Calculated properties

1. [Ni(C₂H₂N₃)(C₂H₃N₃)(H₂O)₄]⁺ in aqueous solution, octahedral, triplet, ligand bound by 2 ring N, protonated at ring N; ligand, in any protonation state: 1,2,4-triazole: B3LYP-D4/C-PCM with 12 explicit outer waters mean coordination bond length ⟨Ni–N(ring)⟩ 2.065 Å, mean Ni–O(water) bond distance 2.136 Å, number of hydrogen bonds donated to outer-sphere water molecules 7, H-bond count with outer waters (solute as acceptor) 7